According to PBEsol, Br₆KNaTe (space group P312) has a formation energy of -1.09 eV/atom.